First-principles data

According to r2SCAN+D3(BJ), Hg$_3$Ga$_3$S$_3$Te$_2$Se (space group P31m, no. 157) (remark: without LO-TO splitting) has a top optical phonon of 348 cm⁻¹.
At the PBEsol level, PbSnSSe (space group P2/m) (+1.6% biaxial strain in the (010) plane) (remark: without LO-TO splitting) shows a top optical phonon of 202 cm⁻¹.
At the PBEsol level, Ge$_3$SeTe$_2$ (space group P3m1, no. 156) ((0001) biaxial strain, ε = +2.4%) (remark: without LO-TO splitting) shows a top optical phonon of 173 cm⁻¹.
At the HSE06 level, ZrNb$_2$N (space group P4/nmm, no. 129) (remark: without LO-TO splitting) shows a top optical phonon of 556 cm⁻¹.
According to PBEsol, LiBa$_2$TiO$_6$ (space group Fm$\bar{3}$m, no. 225) (remark: without LO-TO splitting) has a top optical phonon of 624 cm⁻¹.
According to SOGGA, SnTaAsO$_6$ (space group P312, no. 149) (remark: without LO-TO splitting) has a top optical phonon of 764 cm⁻¹.
At the SevenNet-0 (machine-learned potential) level, V$_3$Pb (space group Cmcm, no. 63) (remark: doubtful; without LO-TO splitting) shows a top optical phonon of 207 cm⁻¹.
At the PET-OMat-S (machine-learned potential) level, AgAl4 (space group I4/mmm) (remark: without LO-TO splitting) shows a top optical phonon of 299 cm⁻¹.
According to PBEsol, OsAgO4 (space group I-4) (remark: without LO-TO splitting) has a top optical phonon of 874 cm⁻¹.
At the SevenNet-0 (machine-learned potential) level, CaIn3Zn (space group I4mm) (remark: without LO-TO splitting) shows a top optical phonon of 180 cm⁻¹.
According to r2SCAN, rhombohedral Ba2LaRuO6 (space group R-3) (remark: not the ground state; without LO-TO splitting) has a top optical phonon of 740 cm⁻¹.
At the r2SCAN level, MgLa$_2$GeO$_6$ (space group R$\bar{3}$, no. 148) (remark: without LO-TO splitting) shows a top optical phonon of 725 cm⁻¹.